Sn₄IrRh₃Ba₂ (P-4m2), neutral iridium interstitial (Irᵢ), supercell size: 30 atoms, reference: pure elements by PBEsol -> formation enthalpy 1.76 eV
Ba₂SiSSe₃ (P2₁/m), neutral selenium-site vacancy (V(Se)) (site 2 of 2), supercell size: 28 atoms, reference: pure elements by PET-OMat-S (machine-learned potential) -> formation enthalpy 2.23 eV
In₃Au₄Sb₃ (P3m1), neutral gold-site vacancy (V(Au)) (site 1 of 4), supercell size: 30 atoms, reference: pure elements by PBEsol -> formation enthalpy 0.71 eV
AlGa₂InAs₄ (Pmm2), neutral arsenic-site vacancy (V(As)) (next to 2 Al and 2 In), supercell size: 32 atoms, reference: pure elements by HSE06 (remark: doubtful: it includes the strain energy of another functional's geometry) -> formation enthalpy 3.26 eV
Mo₂TiSiC₄ (P3m1), neutral carbon-site vacancy (V(C)) (next to 1 Mo and 3 Ti), supercell size: 32 atoms, reference: pure elements by r²SCAN+D3(BJ)-ATM (remark: doubtful: the cell, or its vacuum, may be too small for this result) -> formation enthalpy 1.28 eV
In₅AgCa₂ (I4/mmm), neutral indium-site vacancy (V(In)) (next to 4 Ca and 8 In), supercell size: 32 atoms, reference: pure elements by PET-OMAD-S (machine-learned potential) -> formation enthalpy 0.89 eV
NbLaBa₂O₆ (R-3), neutral barium-site vacancy (V(Ba)), supercell size: 30 atoms, reference: pure elements by HSE06 (remark: doubtful: it includes the strain energy of another functional's geometry) -> formation enthalpy 7.72 eV
TeBr4 (P-1), neutral Li interstitial, 30-atom cell, Br-rich by r²SCAN+D3(BJ) (remark: doubtful: it includes the strain energy of another functional's geometry) -> formation enthalpy -2.28 eV
Al₇Ba₂Ge (P-4m2), neutral germanium-site vacancy (V(Ge)), supercell size: 40 atoms, reference: pure elements by PBEsol -> formation enthalpy 1.30 eV
CuMoTi₂ (Fm-3m), neutral titanium-site vacancy (V(Ti)), supercell size: 32 atoms, reference: pure elements by r2SCAN -> formation enthalpy 3.09 eV
WTaSi (Pnma), neutral silicon-site vacancy (V(Si)), supercell size: 24 atoms, reference: pure elements by MACE-MPA-0 (machine-learned potential) -> formation enthalpy 2.95 eV
Sr2Zn4AlGe3 (P-4m2), neutral Zn vacancy (site 1 of 3), 30-atom cell, from the pure elements by PET-OMAD-S (machine-learned potential) -> formation enthalpy 0.94 eV
TiMo5Al2 (R-3m), neutral Al vacancy, 32-atom cell, from the pure elements by r²SCAN+SOC (remark: doubtful: it includes the strain energy of another functional's geometry) -> formation enthalpy 0.64 eV
MnLi₂TeO₆ (C2), neutral lithium interstitial (Liᵢ), supercell size: 30 atoms, reference: pure elements by HSE06 (remark: doubtful: it includes the strain energy of another functional's geometry) -> formation enthalpy -2.35 eV
Y₄Se₅Te (C2/m), neutral tellurium-on-selenium antisite defect (Te(Se)) (site 2 of 3), supercell size: 30 atoms, reference: pure elements by PBEsol -> formation enthalpy 0.76 eV
Ni₉FeZr₂ (P4/mmm), neutral zirconium-on-nickel antisite defect (Zr(Ni)) (site 4 of 4), supercell size: 48 atoms, reference: pure elements by PBEsol -> formation enthalpy 0.94 eV
AuNb₂Ta₃ (P4/mmm), neutral niobium-on-tantalum antisite defect (Nb(Ta)) (next to 4 Au, 4 Nb and 6 Ta), supercell size: 24 atoms, reference: pure elements by HSE06 (remark: doubtful: it includes the strain energy of another functional's geometry) -> formation enthalpy -0.02 eV
In₄SnMgSe₈ (R3m), neutral tin-on-selenium antisite defect (Sn(Se)) (next to 3 In and 1 Mg), supercell size: 28 atoms, reference: pure elements by HSE06 (remark: doubtful: it includes the strain energy of another functional's geometry) -> formation enthalpy 2.67 eV
Sn₂W₂S₇Se (Cm), neutral sulfur-site vacancy (V(S)) (site 2 of 5), supercell size: 36 atoms, reference: pure elements by HSE06 (remark: doubtful: it includes the strain energy of another functional's geometry) -> formation enthalpy 0.91 eV
HfWO5 (Pm), neutral W vacancy (site 2 of 2), 28-atom cell, from the pure elements by r2SCAN -> formation enthalpy 16.00 eV
Hf2STe3 (C2/m), neutral S vacancy, 36-atom cell, from the pure elements by PET-MAD-S 1.6 (machine-learned potential) (remark: doubtful: it includes the strain energy of another functional's geometry) -> formation enthalpy 3.74 eV
InNb₄SiC₂ (P-6m2), neutral silicon-site vacancy (V(Si)), supercell size: 32 atoms, reference: pure elements by r2SCAN -> formation enthalpy 1.84 eV
Ba₄Sb₃ (I-43d), neutral barium-site vacancy (V(Ba)), Ba-rich environment, 28 atoms per supercell by PET-MAD-S 1.6 (machine-learned potential) -> formation enthalpy 4.51 eV
Sc6Sn2O (P-3m1), neutral H interstitial, 27-atom cell, from the pure elements by r2SCAN -> formation enthalpy -0.71 eV
CrS₂ (chromium disulfide) (R3m), neutral interstitial oxygen (Oᵢ), S-rich environment, 48 atoms per supercell by rVV10 -> formation enthalpy -0.49 eV
Tl₂O (thallous oxide) (R-3m), neutral thallium-site vacancy (V(Tl)) (site 1 of 2), O-rich environment, 24 atoms per supercell by HSE06 (remark: doubtful: it includes the strain energy of another functional's geometry) -> formation enthalpy 0.51 eV
Al₃CuNi₂ (P2₁/m), neutral aluminum-on-nickel antisite defect (Al(Ni)) (site 1 of 2), supercell size: 24 atoms, reference: pure elements by r²SCAN+rVV10 -> formation enthalpy 2.15 eV
BaSrSiO4 (P21/m), neutral O vacancy (site 2 of 3), 56-atom cell, from the pure elements by r²SCAN+D4 -> formation enthalpy 6.30 eV
Cu₂AgMg₃ (P4/mmm), neutral interstitial carbon (Cᵢ), supercell size: 24 atoms, reference: pure elements by LDA (remark: doubtful: it includes the strain energy of another functional's geometry) -> formation enthalpy 2.04 eV
Mo₇Ti (R-3m), neutral molybdenum-on-titanium antisite defect (Mo(Ti)), Ti-rich environment, 32 atoms per supercell by r2SCAN -> formation enthalpy 0.62 eV
Si₂GeSn (P3m1), neutral germanium-site vacancy (V(Ge)) (next to 1 Si and 3 Sn), supercell size: 36 atoms, reference: pure elements by r2SCAN (remark: doubtful) -> formation enthalpy 1.61 eV
V₅Se₂S₂ (C2/m), neutral vanadium-site vacancy (v(V)) (next to 2 S, 2 Se and 8 V), supercell size: 27 atoms, reference: pure elements by LDA (remark: doubtful: it includes the strain energy of another functional's geometry) -> formation enthalpy 1.96 eV